Simulation summary

When CdHgS<sub>2</sub> (P3m1, trigonal) is calculated with r2SCAN+rVV10 (remark: doubtful: it includes the strain energy of another functional's geometry), the E<sub>f</sub> is -0.51 eV per atom.

We ran DFT-PBEsol on LaBiScAlO<sub>6</sub> (R3, rhombohedral) and found that its E<sub>f</sub> is -2.89 eV per atom.

We ran DFT-r2SCAN on Pt<sub>6</sub>Si<sub>3</sub>Ge (C2/m, monoclinic) (remark: doubtful: it includes the strain energy of another functional's geometry) and found that its E<sub>f</sub> is -0.62 eV per atom.

We ran DFT-PBE on SnGe<sub>3</sub>O<sub>8</sub> (P2/m, monoclinic) and found that its E<sub>f</sub> is -1.55 eV per atom.

We ran RPBE on InGaAlAs<sub>3</sub> (Imm2, orthorhombic) (remark: doubtful: it includes the strain energy of another functional's geometry) and found that its E<sub>f</sub> is -0.34 eV per atom.

When ScTaO<sub>4</sub> (I-4m2, tetragonal) is calculated with DFT-r2SCAN, the E<sub>f</sub> is -3.48 eV per atom.

When Pd2AuSn2 (P3m1) is calculated with WC (remark: doubtful: it includes the strain energy of another functional's geometry), the E<sub>f</sub> is -0.36 eV per atom.

When sulvanite-type Cu<sub>3</sub>VSe<sub>4</sub> is calculated with DFT (LDA) (remark: doubtful: it includes the strain energy of another functional's geometry), the E<sub>f</sub> is -0.45 eV per atom.

When Rb2LiAu3 (P-3m1) is calculated with r2SCAN+SOC, the E<sub>f</sub> is -0.31 eV per atom.

When AuCuSn<sub>2</sub> (P-3m1, trigonal) is calculated with DFT (LDA) (remark: doubtful: it includes the strain energy of another functional's geometry), the E<sub>f</sub> is -0.17 eV per atom.

When Zr<sub>3</sub>Cu<sub>2</sub>Au<sub>2</sub>Pb<sub>2</sub> (Amm2, orthorhombic) is calculated with SCAN (remark: doubtful: it includes the strain energy of another functional's geometry), the E<sub>f</sub> is -0.35 eV per atom.

When sudburyite (PdSb) (P63/mmc) is calculated with DFT-PBEsol, the E<sub>f</sub> is -0.46 eV per atom.